Simulation summary

Compound, Case, Functional, Result
[MoO₂(H₂O)₄]²⁺ dissolved in water, "octahedral, S = 0", B3LYP-D4/C-PCM with 12 explicit outer waters, average Mo–O(oxo) bond length 1.696 Å; mean Mo–O(aqua) distance 2.127 Å; average number of solute–outer water hydrogen bonds with the solute as donor 8; average number of hydrogen bonds accepted from outer-sphere water molecules 2.5
[MoO₃(OH)]⁻(aq), "four-coordinate tetrahedral, total spin 0", B3LYP-D4/C-PCM with 12 explicit outer waters, average Mo–O(oxo) bond length 1.745 Å; average Mo–O distance to the hydroxo ligands 1.869 Å; average number of solute–outer water hydrogen bonds with the solute as donor 1; average number of hydrogen bonds accepted from outer-sphere water molecules 6.3